Calculated properties

At the transition-state theory on RPBE//r2SCAN+rVV10 level, the reaction NH3(g) → NH2* + H* (dissociative adsorption) at neighbouring atoms of two dimers in one row (bare Ge and bare Ge) on clean Ge(001)-2×1 (2.56 nm² cell) (remark: r2SCAN+rVV10 missed its lab check on barriers) shows a log10 of the rate of crossing the barrier in s⁻¹ (from the gas at 1 Torr, per free site, 300 °C) of -3.5, a log10 of the rate of crossing the barrier in s⁻¹ (from the gas at 1 Torr, per free site, 400 °C) of -2.7, a log10 of the rate of crossing the barrier in s⁻¹ (from the gas at 1 Torr, per free site, 500 °C) of -2.1, a log10 of the rate constant of crossing the barrier in s⁻¹ (from the adsorbed state, 300 °C) of 2.1, a log10 of the rate constant of crossing the barrier in s⁻¹ (from the adsorbed state, 400 °C) of 3.5 and a log10 of the rate constant of crossing the barrier in s⁻¹ (from the adsorbed state, 500 °C) of 4.7.

At the HSE06 on r2SCAN geometries level, an O atom (bonded to 1 In, 1 Ga and 3 Zn at 1.95 to 2.46 Å) in amorphous In-Ga-Zn-O (In:Ga:Zn = 2:1:2) (quenched structure 3, no defects) (remark: such values missed their lab check; a learned potential made the glass) shows a quadrupole coupling C_Q of ¹⁷O of 2.73 MHz.

According to ωB97M-V//ωB97X-D3(BJ), gaseous Si(CF3)Cl (name: chloro(trifluoromethyl)silicon) has a Si 3p share of the orbital emptied by vertical ionization of 32 %, a Si 3s share of the orbital emptied by vertical ionization of 23 %, a Cl 3p share of the orbital emptied by vertical ionization of 16 %, a F 2p share of the orbital emptied by vertical ionization of 12 %, a C 2p share of the orbital emptied by vertical ionization of 8 % and a C 2s share of the orbital emptied by vertical ionization of 5 %.

According to HSE06//r2SCAN+rVV10, the fluorinated wurtzite ZnO(0001) surface with an initial bridging F coverage of 5.6 nm⁻² and 5.5 O atoms per nm² each replaced by 2 F atoms (surface unit cell of 1.08 nm²) (remark: the polar slab has an unscreened field) has a shift of the vacuum level from the unmodified surface (against the potential deep in the slab) of 1.13 eV.

According to ωB97X-D3(BJ), gaseous SiH(OH)⁻ (doublet, anion of: hydrido(hydroxo)silicon) has a zero-point energy of 0.530 eV.

At the B3LYP-D4/C-PCM with 12 explicit outer waters level, [PtCl(OH)(H₂O)₂](aq) (square planar, spin multiplicity 1) shows a mean bond length from Pt to Cl of 2.315 Å, a mean bond length from Pt to hydroxide of 2.008 Å, a mean bond length from Pt to water of 2.088 Å, a number of hydrogen bonds donated to the outer waters of 4 and a number of hydrogen bonds accepted from the outer waters of 4.

According to r2SCAN, an O atom (neighbours Ga at 1.78 Å (which has 4 O), Zn at 1.92 Å (4 O), Zn at 1.94 Å (3 O); 2.42 Å from the defect) at an O vacancy holding two H (charge +1; as two H on metals; the missing O was bonded to 1 In and 3 Zn; nearest metals Zn at 1.8 Å, In at 2.0 Å, Zn at 2.1 Å, Zn at 3.0 Å and Zn at 3.1 Å) in low-density amorphous InGaZnO₄ (4.75 g/cm³) (remark: a learned potential made the glass; the structure isn't a minimum in HSE06; this form is never the stable one in HSE06) has a net s spin on the atom (in its PAW sphere) of 0.004 electrons and a net p spin on the atom (in its PAW sphere) of 0.109 electrons.

According to HSE06, B-site In substitutional in a freestanding hexagonal BN sheet (remark: depends on the cell's size; a lower bound, as the guest's own compounds aren't counted; not checked against measurements) has a formation energy when neutral (B-rich, with In from solid In) of 6.87 eV and a formation energy when neutral (N-rich, with In from solid In) of 4.20 eV.

According to ωB97M-V//ωB97X-D3(BJ), the vapor-phase conversion of PtCl₂(CO) and N₂O to PtOCl₂(CO) and N₂ via oxygen transfer (remark: this method missed its lab check on transition metals' reaction enthalpies; strong spin-orbit coupling is left out) has a reaction enthalpy at 298 K of -32.5 kJ/mol, a Gibbs energy of reaction at 100 °C and 1 bar of -36.4 kJ/mol, a Gibbs energy of reaction at 200 °C and 1 bar of -37.8 kJ/mol, a Gibbs energy of reaction at 300 °C and 1 bar of -39.3 kJ/mol and a Gibbs energy of reaction at 400 °C and 1 bar of -41.0 kJ/mol.

At the transition-state theory on rev-vdW-DF2 on r2SCAN+rVV10 geometries level, one Ne atom on free-standing graphene with a divacancy (remark: not checked against measurements; rough, by a factor of ten or more; no tunnelling) shows a log10 of the rate of crossing the barrier through the sheet in s⁻¹ (per opening, from the gas at 1 bar, 25 °C) of -93.5 and a log10 of the rate of crossing the barrier through the sheet in s⁻¹ (per opening, from the gas at 1 bar, 400 °C) of -38.1.

According to rev-vdW-DF2, substitutional Ag on one Al site 2.8 Å below the Al-terminated RuAl(100) surface has a height of Ag above the clean surface's top atoms of -2.77 Å, a displacement of Ag from the lattice site of 0.04 Å, a distance from Ag to the nearest Ru of 2.64 Å, a distance from Ag to the nearest Al of 2.82 Å, a Bader charge of Ag of -0.22 e and a largest displacement of a host atom of 0.08 Å.

According to PW6B95-D3(BJ)//ωB97X-D3(BJ) (ωB97X-V for some structures), the gas-phase oxidative addition MoCp(CO)(NO) + CH3OH → MoH(CH3O)Cp(CO)(NO) (remark: the same calculation in ωB97M-V missed its lab check on transition metals' reaction enthalpies) has a reaction enthalpy at 298 K of -78.5 kJ/mol.

According to LC-ωPBE-D3(BJ)/SMD//B3LYP-D4, F⁻-induced Si–N bond scission in Si(OH)₃-NH₂ (a cluster representing silicon nitride) in water (extra explicit waters: 3, etchant: 1 M, mechanism: associative) (remark: this method missed its lab check) has a Gibbs energy of the reactant complex relative to the separated reactants (25 °C) of 22.3 kJ/mol, a Gibbs energy of the first transition state relative to the separated reactants (Si-F forms, 25 °C) of 44.6 kJ/mol, a Gibbs energy of the first intermediate relative to the separated reactants (adduct, 25 °C) of 38.2 kJ/mol, a Gibbs energy of the second transition state relative to the separated reactants (H transfer, 25 °C) of 49.8 kJ/mol, a Gibbs energy of the second intermediate relative to the separated reactants (adduct, 25 °C) of 31.7 kJ/mol and a Gibbs energy of the third transition state relative to the separated reactants (H transfer, 25 °C) of 33.2 kJ/mol.

At the r2SCAN+rVV10 level, wurtzite AlN alloyed with Sr and Ti at 8.33% and 8.33% of the cation sites, respectively (fully relaxed, single Al₄₀Sr₄Ti₄N₄₈ SQS) shows a mean Born effective charge of Al (perpendicular to c) of 2.59 e, a mean Born effective charge of Al (along c) of 2.74 e, a mean Born effective charge of Sr (perpendicular to c) of 2.32 e, a mean Born effective charge of Sr (along c) of 2.49 e, a mean Born effective charge of Ti (perpendicular to c) of 3.51 e and a mean Born effective charge of Ti (along c) of 3.91 e.

According to r2SCAN+rVV10, wurtzite ZnO alloyed with Na and Al at 16.7% and 16.7% of the cation sites, respectively (fully relaxed, single Zn₃₂Na₈Al₈O₄₈ SQS) has a mean Bader charge of Zn of 1.28 e, a mean Bader charge of Na of 0.86 e, a mean Bader charge of Al of 2.56 e and a mean Bader charge of O of -1.42 e.

According to CCSD(T)//ωB97X-D3(BJ), the gas-phase electron-impact dissociative ionization e + SiOFBr → SiFBr⁺ + O + 2e (remark: not checked against measurements) has a thermochemical threshold energy at 0 K of 15.27 eV.

At the PBE0-D3(BJ) level, the gas-phase reaction ZnF2 + NH3 → ZnF(NH2) + HF (remark: not checked against measurements; the saddle lies below the separated products; the reactants first form a complex; the barrier from the reactants' complex may be much higher) shows an activation enthalpy at 298 K (one step, from separated reactants) of -17.4 kJ/mol and an activation entropy at 298 K and 1 bar (one step, from separated reactants) of -129 J/(mol K).

According to RPBE, Rh_4 on θ-TaN(0001) terminated by 1 ML NH at the next N sites (lowest-energy structure found, unreacted with the surface) (remark: the same calculation in r2SCAN+rVV10 missed its lab check; rests on an intact structure that is metastable against reacting with the surface; an idealized termination) has a binding energy per atom against isolated adatoms (positive if bound) of 1.66 eV, an energy to detach one atom as an isolated adatom of 3.03 eV, an energy per atom relative to the bulk metal of 2.41 eV, a binding energy per atom against free atoms (positive if bound) of 2.58 eV and an energy to split into adsorbed clusters of 2 and 2 atoms of 3.67 eV.

According to PBEsol, In solute substituting for Ir at the 60° dislocation with Burgers vector 1/2⟨110⟩ in Ir [Fm-3m, No. 225] (dislocation with b = 1/2⟨110⟩ lying along ⟨110⟩ in the (111) slip plane, defect–image distance 8.1 Å along the line) (remark: the same calculation in r2SCAN missed its lab check in other metals) has a binding energy to the dislocation (positive if they attract) of 1.11 eV.

At the RPBE//r2SCAN+rVV10 level, the etch step (*Si)3SiF + HF(g) → (*Si)2SiF2 + *SiH (HF breaking the Si-Si back bond) on Si(111), with one F on each top Si atom (1.15 nm² cell) (remark: not checked against measurements) shows an adsorption energy before reaction (negative if bound) of 0.16 eV and a reaction energy (from the separated reactants to the product) of 0.10 eV.

According to PBE0-D3(BJ), the gas-phase reaction SiCl3(NEt2) → SiCl3(NHEt) + C2H4 (remark: not checked against measurements) has an activation enthalpy at 298 K (one step) of 298.0 kJ/mol and an activation entropy at 298 K and 1 bar (one step) of 3 J/(mol K).

According to HSE06 (relaxed in HSE06), one added water molecule (whole or as two hydroxyls) in amorphous Ga-Zn oxide (Ga:Zn = 5:1) (at a site beside a void where it rests at charge 0 as two hydroxyls, with O bonded to Ga at 1.97 Å, Ga at 2.08 Å, Ga at 2.11 Å, and O bonded to Ga at 1.86 Å, Ga at 2.15 Å) (remark: a learned potential made the glass; not checked against measurements, and a related check on crystals missed; one site in one model) has an energy as two hydroxyls less that as the whole molecule of -0.17 eV.

At the scalar-relativistic r2SCAN level, an isolated Ne⁰–Hf⁰ atom pair (lowest state identified, negative values mean the hafnium end is negative) shows a dipole moment (3.25 Å apart) of -0.47 D.

According to r2SCAN + Landauer transport, the MoSi₂(110)/S/MoSi₂(110) contact (C11b leads, 7.1 S atoms/nm²) (written bottom/top, parallel close-packed rows) (remark: this method missed its lab check on sharp joins of pure metals; an idealized interface; sensitive to the cell, as the crystal has few channels) has a specific resistance of 9.61 fΩ m², a mean electron reflection probability of 51.9 % and a Landauer conductance per area of 0.05399 ×10¹⁵ S/m².

According to r2SCAN + T-matrix and Boltzmann transport, a H-on-O substitution (H_O) in bixbyite In₂O₃ [Ia-3, No. 206] (+1 charge state, excluding phonon scattering by free carriers) (remark: this method missed its lab check on dopants that give free carriers; the defect's scattering is probably a little low; rough, as an atom is too loosely held to be harmonic) has a threshold defect concentration (lowering the lattice thermal conductivity at 300 K by 10%) of 2.7e+19 cm⁻³ and a threshold defect concentration (lowering the lattice thermal conductivity at 300 K by 50%) of 5.1e+20 cm⁻³.

According to B2GP-PLYP-D3(BJ)//ωB97X-D3(BJ), the gas-phase dissociative electron attachment e⁻ + Ga(NMe2) → Ga + NMe2⁻ (remark: not checked against measurements) has a thermochemical threshold energy at 0 K of 2.74 eV.

According to r2SCAN, an O atom (bonded to 1 In and 3 Zn; to 2 In and 2 Zn without the defect; 3.06 Å from the defect) at an O vacancy holding one H (charge +1; as H on metal; the missing O was bonded to 1 In and 3 Zn; nearest metals Zn at 1.9 Å, Zn at 2.0 Å, Zn at 2.2 Å, In at 2.4 Å and Zn at 3.0 Å) in amorphous In-Zn oxide (In:Zn = 1:1) (remark: not checked against measurements; a learned potential made the glass; without the cell's charged background, about 0.2 eV higher per unit of positive charge; with the core hole its sign may differ) has an initial-state O 1s binding-energy shift (relative to its element's mean in the defect-free film) of 0.27 eV and an initial-state O 1s binding-energy shift (relative to the same atom without the defect) of 0.31 eV.

At the rev-vdW-DF2 level, the reaction cyclo[CH(SiH3)CHCHCHCH]* → cyclo[CH(SiH2)CHCHCHCH]* + H* on Si-terminated NiSi2(111) (remark: not checked against measurements) shows a reaction energy (each species adsorbed separately) of -0.48 eV.

At the optB88-vdW//rev-vdW-DF2 level, amidinate ligand loss Al(Me-amd)(CH₃)* → Al(CH₃)* + Me-amd* on mixed Al/Ir-terminated IrAl(110) (Me-amd: N,N'-dimethylacetamidinate) (remark: the same calculation in rev-vdW-DF2 missed its lab check; the saddle has no imaginary mode on a rigid slab) shows an activation barrier from the adsorbed reactant of 0.36 eV.

At the a mean-field microkinetic model on rev-vdW-DF2 (worse than guessing on published processes) level, thermal ALD of RuSi on Ru/Si-terminated CsCl-type RuSi(110) from RuH2(PF3)4, then SiH2I2 (doses: 10 Pa for 2 s then 100 Pa for 10 s, with 5 s purges) (remark: this model missed its lab check; growth from the precursor alone may be false; some by-products' volatility is assumed; by-products leave only because the model's crowding weakens their binding; self-limited growth, off the film's composition; the precursor alone deposits more if its residues can form a compound; growth that counts as self-limited may still rise with the dose) shows a net Ru growth per cycle (300 °C) of 3.0 atoms/nm², a net Si growth per cycle (300 °C) of 4.5 atoms/nm², a net Ru growth per cycle (400 °C) of 3.6 atoms/nm² and a net Si growth per cycle (400 °C) of 5.5 atoms/nm².

At the PBE0-D3(BJ) on r2SCAN+rVV10 geometries level, the reaction Si-OH + H2O → Si-OH + H2O of one molecule with one Si-OH bond in OH-containing amorphous SiO₂ (OH/Si molar ratio 1/6, cell composition Si₃₆O₇₅H₆) (at a representative 1.6 Å Si–O bond, with the attacked Si coordinated by 4 O, and the leaving O by 1 H and 1 Si at 126° to that bond) (remark: the glass is a bond-switching model) shows a calculated gap of the cell at Γ (before the molecule comes) of 8.18 eV, a calculated gap of the cell at Γ (with the molecule beside it, before it reacts) of 7.99 eV, a calculated gap of the cell at Γ (at the transition state) of 7.96 eV and a calculated gap of the cell at Γ (in the product) of 8.18 eV.

At the r2SCAN+rVV10 level, butanoic acid adsorbed on bare Cu(111) (0.88 nm² cell) shows a change in the cell's dipole moment on adsorption (positive if its positive end points outward) of 0.53 e Å, a change in work function on adsorption of -1.08 eV, a zero-point correction to the adsorption energy of 0.00 eV and a harmonic entropy of adsorption (250 °C, 1 bar) of -165 J/(mol K).